DFT results

Task: estimate the r2SCAN ΔSCF result for Ag on Zn's site next to interstitial Li in wurtzite ZnO [P63mc] (charge 0, atom: Li with 3 O at 1.84 to 1.98 Å, 5 Zn at 2.42 to 2.64 Å and 1 Ag at 2.51 Å, part of the defect) (remark: such values missed their lab check, which had only other elements).
Answer: core-level Li 1s binding-energy shift (relative to Li on Zn's site at charge -1) 1.75 eV, initial-state part of the Li 1s shift (relative to Li on Zn's site at charge -1) 2.16 eV and final-state (screening) part of the Li 1s shift (relative to Li on Zn's site at charge -1) -0.41 eV

Q: What does r2SCAN ΔSCF give for In on Ge's site next to interstitial Li in diamond-cubic Ge [Fd-3m] (at the measured lattice, charge 0, atom: Li with 9 Ge at 2.57 to 2.87 Å and 1 In at 2.59 Å, part of the defect) (remark: such values missed their lab check, which had only other elements; one k-point can split like atoms by about 0.3 eV)?
A: The core-level Li 1s binding-energy shift (relative to interstitial Li at charge +1) is -0.35 eV, the initial-state part of the Li 1s shift (relative to interstitial Li at charge +1) is -0.35 eV and the final-state (screening) part of the Li 1s shift (relative to interstitial Li at charge +1) is 0.00 eV.